Calculated properties

compound	symmetry	system	theory	electron affinity [eV]	lab value
SnS	P4/nmm	(001) surface, 23.0 Å film	DFT (LDA)	3.81	SnS (Pnma): electron affinity = 3.65 eV (single crystal, 300 K, XPS and IPES)